Calculated properties

| Crystal | Symmetry | Functional | Result |
|---|---|---|---|
| Fe3Al2 | Fdd2 | r2SCAN | free-carrier plasma frequency 4.10 eV; Fermi-surface rms average of v<sub>F</sub> 4.10 ×10⁵ m/s; electrical resistivity times electron MFP 16.5 ×10⁻¹⁶ Ω m²; minimum plasma energy ħω_p 3.88 eV; Drude plasma energy (maximum over directions) 4.42 eV; resistivity × MFP along the best axis 13.9 ×10⁻¹⁶ Ω m² |
| Zr<sub>2</sub>Ni<sub>6</sub>Zn | No. 12 | r2SCAN | free-carrier plasma frequency 2.77 eV; Fermi-surface rms average of v<sub>F</sub> 2.54 ×10⁵ m/s; electrical resistivity times electron MFP 17.8 ×10⁻¹⁶ Ω m²; minimum plasma energy ħω_p 2.43 eV; Drude plasma energy (maximum over directions) 3.16 eV; resistivity × MFP along the best axis 14.5 ×10⁻¹⁶ Ω m² |
| Ni<sub>3</sub>Mn(PO<sub>4</sub>)<sub>4</sub> | No. 6 | r²SCAN+U | free-carrier plasma frequency 0.58 eV; Fermi-surface rms average of v<sub>F</sub> 1.39 ×10⁵ m/s; electrical resistivity times electron MFP 216 ×10⁻¹⁶ Ω m²; minimum plasma energy ħω_p 0.44 eV; Drude plasma energy (maximum over directions) 0.72 eV; resistivity × MFP along the best axis 153 ×10⁻¹⁶ Ω m² |
| Mg<sub>3</sub>Ga<sub>4</sub> | No. 71 | r2SCAN | free-carrier plasma frequency 8.25 eV; Fermi-surface rms average of v<sub>F</sub> 12.2 ×10⁵ m/s; electrical resistivity times electron MFP 9.38 ×10⁻¹⁶ Ω m²; minimum plasma energy ħω_p 6.99 eV; Drude plasma energy (maximum over directions) 9.21 eV; resistivity × MFP along the best axis 7.88 ×10⁻¹⁶ Ω m² |
| La<sub>2</sub>Ni<sub>3</sub>Sn<sub>5</sub> | No. 72 | r2SCAN | free-carrier plasma frequency 2.88 eV; Fermi-surface rms average of v<sub>F</sub> 4.49 ×10⁵ m/s; electrical resistivity times electron MFP 28.7 ×10⁻¹⁶ Ω m²; minimum plasma energy ħω_p 2.29 eV; Drude plasma energy (maximum over directions) 3.35 eV; resistivity × MFP along the best axis 21.6 ×10⁻¹⁶ Ω m² |
| V3Fe5 | Cmmm | r2SCAN | free-carrier plasma frequency 4.46 eV; Fermi-surface rms average of v<sub>F</sub> 4.00 ×10⁵ m/s; electrical resistivity times electron MFP 10.7 ×10⁻¹⁶ Ω m²; minimum plasma energy ħω_p 4.08 eV; Drude plasma energy (maximum over directions) 4.66 eV; resistivity × MFP along the best axis 9.44 ×10⁻¹⁶ Ω m² |
| FePdPt<sub>2</sub> | No. 123 | r2SCAN | free-carrier plasma frequency 6.99 eV; Fermi-surface rms average of v<sub>F</sub> 6.51 ×10⁵ m/s; electrical resistivity times electron MFP 7.24 ×10⁻¹⁶ Ω m²; minimum plasma energy ħω_p 4.72 eV; Drude plasma energy (maximum over directions) 7.89 eV; resistivity × MFP along the best axis 5.50 ×10⁻¹⁶ Ω m² |
| FePt<sub>6</sub>Cu<sub>5</sub> | No. 71 | r2SCAN | free-carrier plasma frequency 5.76 eV; Fermi-surface rms average of v<sub>F</sub> 6.20 ×10⁵ m/s; electrical resistivity times electron MFP 10.5 ×10⁻¹⁶ Ω m²; minimum plasma energy ħω_p 5.44 eV; Drude plasma energy (maximum over directions) 6.16 eV; resistivity × MFP along the best axis 9.08 ×10⁻¹⁶ Ω m² |
| CaCuGa5 | P4/mmm | r2SCAN | free-carrier plasma frequency 6.75 eV; Fermi-surface rms average of v<sub>F</sub> 9.52 ×10⁵ m/s; electrical resistivity times electron MFP 11.0 ×10⁻¹⁶ Ω m²; minimum plasma energy ħω_p 5.63 eV; Drude plasma energy (maximum over directions) 7.24 eV; resistivity × MFP along the best axis 9.77 ×10⁻¹⁶ Ω m² |
| Sr<sub>2</sub>IrGa<sub>3</sub> | No. 194 | r2SCAN | free-carrier plasma frequency 3.53 eV; Fermi-surface rms average of v<sub>F</sub> 4.85 ×10⁵ m/s; electrical resistivity times electron MFP 20.0 ×10⁻¹⁶ Ω m²; minimum plasma energy ħω_p 2.93 eV; Drude plasma energy (maximum over directions) 3.80 eV; resistivity × MFP along the best axis 17.2 ×10⁻¹⁶ Ω m² |
| MgInF<sub>6</sub> | No. 225 | r2SCAN | free-carrier plasma frequency 1.34 eV; Fermi-surface rms average of v<sub>F</sub> 1.19 ×10⁵ m/s; electrical resistivity times electron MFP 33.6 ×10⁻¹⁶ Ω m²; degree of transport spin polarisation -100 % |
| Sc<sub>2</sub>W<sub>3</sub>Si<sub>4</sub> | No. 14 | r2SCAN | free-carrier plasma frequency 1.76 eV; Fermi-surface rms average of v<sub>F</sub> 2.61 ×10⁵ m/s; electrical resistivity times electron MFP 45.1 ×10⁻¹⁶ Ω m²; minimum plasma energy ħω_p 1.64 eV; Drude plasma energy (maximum over directions) 1.91 eV; resistivity × MFP along the best axis 39.6 ×10⁻¹⁶ Ω m² |